Computed values

When a rearranged form of bare monoclinic HfO2(001), after replacing 5.7 O per nm² by S (1.05 nm² cell) is calculated with HSE06//r2SCAN+rVV10 (remark: a rebuilt layer, which a real surface needn't reach), the highest occupied state of the slab's upper half relative to the vacuum level is -7.50 eV and the E_CBM − E_vac for the slab's top half is -4.03 eV. When a rearranged OH-bearing amorphous SiO2 slab with 1.4 F atoms per nm² in place of OH (1.45 nm² cell) is calculated with r2SCAN+rVV10 (remark: one patch of a glass that a learned potential made), the highest occupied state of the slab's upper half relative to the vacuum level is -8.37 eV and the E_CBM − E_vac for the slab's top half is -1.95 eV.